crystal; space group; case; theory; remark; result; experiment
MgBi2Te4; R-3m, #166; 2D sheet, 2 layers thick; HISS; -; "theoretical minimum vertical band gap 1.520 eV; m_h* (harmonic average over directions) 1.735 m_e"; -
In8TeS2Se5; Pm; -; DFT (LDA); -; m_h* (harmonic average over directions) 0.133 m_e; -
MgSc2In; C2/m, #12; -; DFT-PBEsol; -; average volume per atom 21.8 Å³/atom; -
Zr2VC(11-20) surface; P63/mmc, #194; 6.4 Å thick; r2SCAN+D3(BJ)-ATM; doubtful; surface energy 1.86 J m-2; -
Sr3Mg2; P4/mbm, #127; Ca_Sr center (4-fold site), on 1 of 18 sublattice sites; DFT-HSE06; -; substitutional energy 0.03 eV; -
Mg2Zn5O7; Imm2, #44; Cu_Zn center (site 1 of 3), on 1 of 10 sublattice sites; WC; -; "M_tot per cell 1 μB; maximum spin magnetic moment on a single atom 0.546 μB"; -
La2Au3AgSi4; P-4m2; neutral Si vacancy (site 2 of 3), 30-atom cell, from the pure elements; r2SCAN+rVV10; -; defect formation enthalpy ΔH_f 0.12 eV; -
SrCaGe(110) surface; F-43m, #216; 5.2 Å thick; DFT-r2SCAN; -; theoretical minimum vertical band gap 0.658 eV; -
LuY2Fe3Co6; R-3m; -; DFT-r2SCAN; -; "density of states N(E) averaged over approximately E_F ± 0.4 eV 0.703 states/eV per atom; spin polarization P close to the Fermi level -53.61 %; maximum spin magnetic moment on a single atom 2.775 μB"; -
FeTi2Si2; C2/m, #12; -; PET-OMat-S (machine-learned potential); -; bulk elastic modulus 160 GPa; -
α′-gallium(III) sulfide; Cc, #9; -; MS2; -; "theoretical widest band gap in the vicinity of the Fermi level 2.342 eV; theoretical E_LUMO − E_HOMO 2.342 eV"; band gap 3.2 eV
CdZnS2; Pmc21; (110) surface, 10.2 Å film; DFT-HSE06; -; CBM depth below vacuum 3.75 eV; -
SnAt2; -; Ag_Sn center in a sheet, on 1 of 12 sublattice sites; DFT-PBEsol; -; WF 5.30 eV; -
TiNb2Ga4; I4/mmm, #139; neutral v_Ga center, relative to the pure elements, supercell of 28 atoms; MACE-MPA-0 (machine-learned potential); -; defect formation enthalpy ΔH_f 1.75 eV; -
LaCu2P2; P-3m1, #164; -; DFT-PBEsol; -; "second-order elastic constant C33 196.6 GPa; second-order elastic constant C44 26.24 GPa; Poisson's ratio (Voigt–Reuss–Hill average) 0.340; v_L (polycrystal) 5.093 km/s; polycrystalline shear wave velocity 2.509 km/s; elastic Debye temperature θ_D 321.3 K"; -
Y5PtTe4(110) surface; I4/mmm, #139; 6.0 Å thick; DFT-PBEsol; -; density of states N(E) averaged over approximately E_F ± 0.2 eV 0.841 states/eV per atom; -